| Formula | Case | Theory | Remark | Quadrupole coupling C_Q of ⁷¹Ga [MHz] | Field-gradient asymmetry η |
|---|---|---|---|---|---|
| amorphous InGaZnO4 (cooled at 3 K/ps) | Ga atom (bonded to 5 O; to 4 O without the defect; 3.71 Å from the defect) at an O vacancy holding two H (charge 0; as two H on metals; the missing O was bonded to 2 In and 1 Zn; nearest metals In at 2.0 Å, In at 2.1 Å, Zn at 2.2 Å, Ga at 2.9 Å and Zn at 3.3 Å) | r2SCAN meta-GGA | such values missed their lab check; a learned potential made the glass | -17.1 | 0.84 |